Calculated properties

| Crystal | Symmetry | System | Theory | Result |
|---|---|---|---|---|
| Rb2WClI3Br2 | Cm | - | mBEEF | average DOS within approximately ±0.4 eV of the Fermi level 0.855 states/eV per atom |
| HfSn3S3Se5 | P3m1 | neutral Se vacancy (site 3 of 5), 36-atom cell | rVV10 | average outward relaxation of the first-neighbor shell around the defect 0.045 Å; maximum change in position of a host atom 0.636 Å |
| L10 NiPt | P4/mmm | - | PBEsol+DMFT | max. long-lived d moment (PM state) 0.323 μ_B; highest instantaneous on-site magnetic moment of the d electrons 1.066 μ_B |
| Ta5Mo | P-3m1 | W substituting for Mo, 1 in 6 | DFT (PBEsol) | average DOS within approximately ±0.4 eV of the Fermi level 1.108 states/eV per atom |